r2SCAN+rVV10 with HSE06 band edges predicts that a carbon vacancy defect in monoclinic C8H4F3N [P2_1/c] (defect on 4e at 0.28, 0.59, 0.04, at the chemical potentials of the phases the host would decompose to) (remark: further charges may be stable) has a defect formation energy at the valence band maximum (q = 0) of 0.72 eV. r2SCAN+rVV10 with HSE06 band edges gives interstitial scandium in orthorhombic ScSbTe3 [Pnma] a number of unpaired electrons (q = +3) of 0.00, a number of unpaired electrons (q = +2) of 1 and a number of unpaired electrons (q = 0) of 1. r2SCAN with HSE06 band edges gives Li on Ca's site in Ca3MgO4 [Cmmm] (site 2a at 0 0 0) a (-1/0) charge transition level above the VBM of 0.78 eV and a (-1/0) charge transition level below the CBM of 4.84 eV. r2SCAN predicts that the (001) face of monoclinic Ba4InIr3O12 [C2/m] (top layer In, then O and, on the other side, top layer O, then BaO2) has an average surface energy of 1.11 J m⁻² and an average isotropic surface stress (positive = tensile) of 0.8 N/m. r2SCAN with HSE06 band edges predicts that interstitial copper in monoclinic Ga2O3 has a (+2/+3) charge transition level above the VBM of 0.28 eV, a (+2/+3) charge transition level below the CBM of 3.90 eV, a (+1/+2) charge transition level above the VBM of 1.28 eV, a (+1/+2) charge transition level below the CBM of 2.90 eV and a (0/+1) charge transition level below the CBM of 0.03 eV. HSE06 gives the (21-30) surface of Mg3ReH7 [P63/mmc] (ending in half a plane of H over 2 H (out of Mg2H3), Mg2H (out of Mg2H3), half a plane of H and Mg2Re2, from the bulk band edges) an ionization energy of 5.34 eV. DD-RSH-CAM predicts that Li on Ca's site in Ca5SeS4 [C2/m] (site 4i at 0.4 0 0.6) (remark: further charges may be stable) has a (0/+1) charge transition level above the VBM of 0.51 eV, a (0/+1) charge transition level below the CBM of 3.48 eV, a (-1/0) charge transition level above the VBM of 0.61 eV and a (-1/0) charge transition level below the CBM of 3.39 eV. HSE06 predicts that a beryllium atom occupying a boron lattice site in rhombohedral Ba2MgB6O12 [R-3] has a (-1/0) charge transition level above the VBM of 1.65 eV and a (-1/0) charge transition level below the CBM of 5.54 eV. r2SCAN with HSE06 band edges gives V on Mg's site in La3MgAlS7 [P63] (remark: further charges may be stable) a (+1/+2) charge transition level above the VBM of 0.47 eV, a (+1/+2) charge transition level below the CBM of 2.90 eV, a (0/+1) charge transition level above the VBM of 1.34 eV and a (0/+1) charge transition level below the CBM of 2.03 eV. r2SCAN gives a defect pair of an oxygen vacancy defect and a strontium atom occupying a hafnium lattice site in monoclinic ordered Hf0.5Zr0.5O2 [Pc] (ordered alloy structure) (remark: the host may rearrange around Sr_Hf–v_O(+2)) a metastable (+1/+2) charge transition level above the VBM of -0.08 eV. r2SCAN+rVV10 predicts that the (110) face of B1 LaSe (top layer LaSe, then LaSe) has a specific surface energy of 1.13 J m⁻². HSE06 gives the (100) face of spinel MgGa2O4 (top layer half a layer of Mg, then 2 O, from the bulk band edges) an ionization energy of 7.65 eV. r2SCAN predicts that the (110) face of filled skutterudite BaRu4Sb12 (top layer half a layer of Sb, then Sb) has a WF of 4.68 eV. r2SCAN gives the (110) face of cubic PtSbS [P2_13] (top layer S, then Pt2SbS) a change in distance of the outermost S atoms from the slab midplane on relaxation of -0.06 Å. r2SCAN with HSE06 band edges predicts that a magnesium atom occupying a scandium lattice site in orthorhombic Sc2S3 [Fddd] (16g (0.12, 0.12, 0.38)) has a (-1/0) charge transition level above the VBM of 0.02 eV and a (-1/0) charge transition level below the CBM of 1.97 eV. HSE06 predicts that a zirconium atom occupying an yttrium lattice site in orthorhombic YB3O6 [Ibam] has a (0/+1) charge transition level above the VBM of 4.34 eV and a (0/+1) charge transition level below the CBM of 2.59 eV.